First-principles data

crystal, case, theory, result
clean MgO(100) surface with an adsorbed Cu_2 cluster, lowest in energy among the flat-lying isomers, r²SCAN+rVV10, "minimum Cu-Cu interatomic distance in the cluster 2.23 angstrom; nearest-neighbor distance to a surface O atom 2.03 angstrom; net Bader charge of the cluster -0.21 e; net Hirshfeld spin moment of the cluster 0.0 μB; adhesion energy of the cluster to the support, without cluster relaxation energy (positive = attractive) 1.66 eV"
5-atom copper cluster adsorbed on the hydrogen-passivated Si0.5Ge0.5(100)-(2×1) surface (one H on every dimer atom), lowest in energy among the flat-lying isomers, r²SCAN+rVV10, "minimum Cu-Cu interatomic distance in the cluster 2.34 angstrom; nearest-neighbor distance to a surface H atom 1.63 angstrom; net Bader charge of the cluster 0.19 e; net Hirshfeld spin moment of the cluster 0.0 μB; adhesion energy of the cluster to the support, without cluster relaxation energy (positive = attractive) 5.02 eV"